SnC12Si [R3m] by PBEsol => density of electronic states g(E) within roughly 0.4 eV on either side of the Fermi level 0.099 states/eV per atom
tetragonal Ir9CrV2 [P4/mmm] by vdW-DF-cx => density of electronic states g(E) within roughly 0.4 eV on either side of the Fermi level 0.748 states/eV per atom, spin polarisation near the Fermi level 24.91 %, highest spin magnetic moment among all atomic sites 1.733 μB
W5MoN6 [P3m1], +1% biaxial strain in the (0001) plane by BEEF-vdW => density of electronic states g(E) within roughly 0.4 eV on either side of the Fermi level 0.714 states/eV per atom, strain energy Es 2.895 meV atom⁻¹, average in-plane stress (tensile positive) 4.003 GPa
La5ZnPb3 [P63/mcm], -0.8% biaxial strain in the (0001) plane by PBEsol => density of electronic states g(E) within roughly 0.4 eV on either side of the Fermi level 1.134 states/eV per atom, strain energy Es 1.712 meV atom⁻¹, average in-plane stress (tensile positive) -1.014 GPa
trigonal CdMg2Li9O3 [P-3m1] by PBEsol => density of electronic states g(E) within roughly 0.4 eV on either side of the Fermi level 0.389 states/eV per atom
orthorhombic TiMo5Nb6 [Immm] by r2SCAN => density of electronic states g(E) within roughly 0.4 eV on either side of the Fermi level 0.865 states/eV per atom
orthorhombic Sn2Cr [Fddd] by PBEsol => density of electronic states g(E) within roughly 0.4 eV on either side of the Fermi level 0.828 states/eV per atom
ZrTiWTe6 [P-31m] by HSE06 => density of electronic states g(E) within roughly 0.4 eV on either side of the Fermi level 0.334 states/eV per atom
orthorhombic AuSn3Nb8C4 [Imm2], under 6 GPa pressure by PBEsol => density of electronic states g(E) within roughly 0.4 eV on either side of the Fermi level 0.486 states/eV per atom
P4Te3 [R-3m] by r2SCAN+D3(BJ) => density of electronic states g(E) within roughly 0.4 eV on either side of the Fermi level 0.221 states/eV per atom
orthorhombic RhCoTiSi [Cmmm], -1% (001) biaxial strain by r2SCAN-L => density of electronic states g(E) within roughly 0.4 eV on either side of the Fermi level 0.662 states/eV per atom
hexagonal Co12Mo2WTa [P-6m2], under biaxial strain of +2% in the (0001) plane, other dimensions fixed by PBEsol => density of electronic states g(E) within roughly 0.4 eV on either side of the Fermi level 0.936 states/eV per atom, spin polarisation near the Fermi level -7.36 %, highest spin magnetic moment among all atomic sites 0.344 μB, strain energy Es 17.68 meV atom⁻¹, average in-plane stress (tensile positive) 12.36 GPa
Pb3Si13 [R3m] by HSE06 => density of electronic states g(E) within roughly 0.4 eV on either side of the Fermi level 0.086 states/eV per atom
monoclinic SnPd [P21/m] by PBEsol => density of electronic states g(E) within roughly 0.4 eV on either side of the Fermi level 0.370 states/eV per atom
orthorhombic Pt4SiGe [Pmn21] by TASK => density of electronic states g(E) within roughly 0.4 eV on either side of the Fermi level 0.169 states/eV per atom
Cd3SnPb2As3Sb3 [Cm] by SG4 => density of electronic states g(E) within roughly 0.4 eV on either side of the Fermi level 0.172 states/eV per atom
trigonal Pt4NbSe8Te2 [P3m1] by r2SCAN+D3(BJ) => density of electronic states g(E) within roughly 0.4 eV on either side of the Fermi level 0.306 states/eV per atom
trigonal WNb2Si3C6 [P3m1] by vdW-DF3-opt1 => density of electronic states g(E) within roughly 0.4 eV on either side of the Fermi level 0.294 states/eV per atom
tetragonal Co12NbTaTi2 [P4/mmm], ε_[100] = +1.6%, uniaxial by r2SCAN+rVV10 => density of electronic states g(E) within roughly 0.4 eV on either side of the Fermi level 1.014 states/eV per atom
monoclinic ReW2TaS8 [Cm], +2% [001] uniaxial strain, lateral dimensions fixed by rev-vdW-DF2 => density of electronic states g(E) within roughly 0.4 eV on either side of the Fermi level 0.372 states/eV per atom, strain energy Es 4.357 meV atom⁻¹, uniaxial tensile stress (negative in compression) 3.971 GPa
trigonal Ga5B3N7P [P3m1] by r2SCAN+rVV10 => density of electronic states g(E) within roughly 0.4 eV on either side of the Fermi level 0.092 states/eV per atom
monoclinic Ti3MoS6Se2 [C2/m], keeping the MoSn3S6Se2 lattice by PBEsol => density of electronic states g(E) within roughly 0.4 eV on either side of the Fermi level 0.528 states/eV per atom
monoclinic SbTeSe4 [C2] by r2SCAN+D3(BJ) => density of electronic states g(E) within roughly 0.4 eV on either side of the Fermi level 0.345 states/eV per atom, energy relative to the ordered P2/m structure -0.363 meV atom⁻¹
orthorhombic Al6Ru5Pt [Cmmm] by MS0 => density of electronic states g(E) within roughly 0.4 eV on either side of the Fermi level 0.544 states/eV per atom
orthorhombic SnCu2BeSe4 [Ama2] by PBEsol (remark: doubtful: it relaxed to a cell whose proportions differ from the given one's by over 8%) => density of electronic states g(E) within roughly 0.4 eV on either side of the Fermi level 0.328 states/eV per atom, energy relative to the ordered I-4 structure 65.73 meV atom⁻¹
trigonal Ga3NSb2 [P3m1] by WC => density of electronic states g(E) within roughly 0.4 eV on either side of the Fermi level 0.220 states/eV per atom
monoclinic Bi2Sn8AsP3 [Pm] by optB88-vdW => density of electronic states g(E) within roughly 0.4 eV on either side of the Fermi level 0.386 states/eV per atom
tetragonal Al12Cu2LaSr [I4/mmm] by AM05 => density of electronic states g(E) within roughly 0.4 eV on either side of the Fermi level 0.294 states/eV per atom
orthorhombic Co4Mn3Ge [Cmcm] by PBEsol (remark: doubtful: it relaxed to a cell whose proportions differ from the given one's by over 8%) => density of electronic states g(E) within roughly 0.4 eV on either side of the Fermi level 0.564 states/eV per atom, spin polarisation near the Fermi level 75.52 %, highest spin magnetic moment among all atomic sites 2.914 μB, energy relative to the ordered I4/mmm structure 2.439 meV atom⁻¹
tetragonal PtCoIr2 [P4mm], 90° spin spiral by LDA => density of electronic states g(E) within roughly 0.4 eV on either side of the Fermi level 1.282 states/eV per atom, highest spin magnetic moment among all atomic sites 0.940 μB
Hf2RuAl3 [P63/mmc], +3.6% uniaxial strain along [11-20] by LDA => density of electronic states g(E) within roughly 0.4 eV on either side of the Fermi level 0.794 states/eV per atom
Zr7Cr6 [R-3m] by mTASK => density of electronic states g(E) within roughly 0.4 eV on either side of the Fermi level 1.064 states/eV per atom